Simulation summary

ordered Mg$_{0.25}$Cd$_{0.75}$HfN$_2$ (C2, no. 5)
functional: MACE-MPA-0 (machine-learned potential)
shear modulus (Hill average): 44.83 GPa
Young's modulus (Hill average): 119.6 GPa
Poisson's ratio (Hill average): 0.334
longitudinal speed of sound in a polycrystal: 4.746 km/s
transverse speed of sound in a polycrystal: 2.370 km/s
elastic Debye temperature: 317.9 K

CoFePd$_6$ (P4/mmm, no. 123)
functional: DFT (r2SCAN)
volume: 14.3 Å³ per atom

LiCaLuF6 (P3)
functional: DFT (PBEsol)
bulk modulus: 89 GPa

GaCoF6 (R-3)
functional: DFT (r2SCAN)
density: 4.355 g/cm³
mean distance to the nearest neighbour: 1.899 Å
lattice constant a: 4.922 Å
lattice constant c: 13.23 Å
mean distance from the Ga site to its 6 nearest neighbours: 1.897 Å

MoNiRuW (Pmm2, no. 25)
functional: DFT (LDA)
density of states within about 0.2 eV of the Fermi level: 0.967 states/eV per atom
mean Fermi velocity: 3.432 10⁵ m/s

Ru$_4$Ta$_2$W$_3$ (P$\bar{3}$m1, no. 164)
functional: PET-OMat-S (machine-learned potential)
elastic constant C44: 61.26 GPa
Poisson's ratio (Hill average): 0.364
longitudinal speed of sound in a polycrystal: 4.678 km/s
transverse speed of sound in a polycrystal: 2.163 km/s
elastic Debye temperature: 288.9 K

HfZrCo2Ni2Zn2 (P-4m2)
functional: SevenNet-l3i5 (machine-learned potential)
remark: without LO-TO splitting
highest zone-center phonon: 198 cm⁻¹

Sb$_3$Sn (R$\bar{3}$m, no. 166)
functional: DFT (PBEsol)
formation energy: -0.02 eV per atom

HfNi$_3$Pt$_3$Ti (Fmmm, no. 69), at 6 GPa
functional: v2-sregTM
density of states within about 0.4 eV of the Fermi level: 0.484 states/eV per atom

Ca$_2$CuLiO$_4$ (P4/mmm, no. 123)
functional: MACE-MPA-0 (machine-learned potential)
lowest optical phonon at the zone centre (negative if imaginary): 139.7 cm⁻¹

HfNbCSi (P-3m1)
functional: DFT (r2SCAN)
density of states within about 0.2 eV of the Fermi level: 0.371 states/eV per atom

Al$_3$Ir$_3$Ni$_2$Ti$_2$ (P4mm, no. 99)
functional: DFT (LDA)
density of states within about 0.2 eV of the Fermi level: 0.691 states/eV per atom

LuOPV (Pmma, no. 51)
functional: hybrid DFT (HSE06)
longest distance from Lu to its first shell of neighbours: 2.103 Å

Al$_2$FeLa$_3$O$_9$ (Cmmm, no. 65)
functional: DFT (r2SCAN)
lattice constant a: 5.409 Å
lattice constant b: 16.24 Å
lattice constant c: 3.837 Å
density: 6.606 g/cm³
mean distance to the nearest neighbour: 2.042 Å
shortest distance from La to its first shell of neighbours: 2.635 Å

Ti2V4Pd3 (Fmm2), +3% shear strain between [010] and [001]
functional: DFT (PBEsol)
density of states within about 0.2 eV of the Fermi level: 1.325 states/eV per atom
energy relative to the unstrained cell: 3.437 meV/atom
shear stress: 2.535 GPa

SeO2Cl2 (Fdd2), at 2 GPa
functional: r2SCAN+D3(BJ)
lattice constant a: 9.760 Å
lattice constant b: 13.52 Å
lattice constant c: 6.011 Å
density: 3.046 g/cm³
mean distance to the nearest neighbour: 1.818 Å
shortest distance from Se to its first shell of neighbours: 1.604 Å

O$_3$Sr (P$\bar{4}$2$_1$m, no. 113)
functional: DFT (LDA)
calculated band gap: 2.33 eV

ordered Hf$_{0.75}$Ti$_{0.25}$O$_2$ (Pmmm, no. 47), at 3 GPa
functional: PET-OMAD-S (machine-learned potential)
volume: 10.1 Å³ per atom

Au$_3$Cr (Pm$\bar{3}$m, no. 221), biaxially strained by +2% in the (001) plane
functional: DFT (PBEsol)
volume: 16.6 Å³ per atom

ordered Zr$_{0.75}$Ti$_{0.25}$Pd$_3$ (P$\bar{3}$m1, no. 164)
functional: hybrid DFT (HSE06)
calculated band gap: 0.00 eV

Br$_2$La$_2$Sn (P$\bar{3}$m1, no. 164)
functional: vdW-DF-C09
volume: 33.0 Å³ per atom

IrSi (P63/mmc)
functional: HSE03
density of states within about 0.2 eV of the Fermi level: 0.293 states/eV per atom
mean Fermi velocity: 9.976 10⁵ m/s

Ba$_4$Bi$_2$O (I4mm, no. 107)
functional: rSCAN
calculated band gap: 0.82 eV

LaPd$_4$Zn (P$\bar{6}$m2, no. 187)
functional: RPA@r2SCAN
formation energy: -0.65 eV per atom

CaEuFe$_4$Si$_4$ (Cmmm, no. 65), biaxially strained by -3% in the (010) plane
functional: DFT (PBEsol)
longest distance from Fe to its first shell of neighbours: 2.261 Å
strain normal to the (010) plane: 4.027 %

CsHTe (P2$_1$/m, no. 11)
functional: vdW-DF2
formation energy: -0.61 eV per atom

tungsten tetraboride (Immm, no. 71), +1.12% [100]/[010] shear strain
functional: WC
density of states within about 0.2 eV of the Fermi level: 0.084 states/eV per atom

CaOS (Imm2, no. 44)
functional: AFQMC
cohesive energy: 4.410 eV/atom

C$_6$Nb$_3$Si$_2$W (P3m1, no. 156)
functional: r2SCAN+rVV10
density of states within about 0.4 eV of the Fermi level: 0.401 states/eV per atom

cubic potassium hexabromotellurate(IV)
functional: evGW@r2SCAN
calculated smallest direct gap: 4.113 eV

AsGa$_4$Te$_3$ (Cmmm, no. 65)
functional: DFT (r2SCAN)
formation energy: -0.18 eV per atom

Al2PAs (Pmn21), -2.4% uniaxial strain along [010]
functional: DD-r2SCANH
calculated band gap: 2.38 eV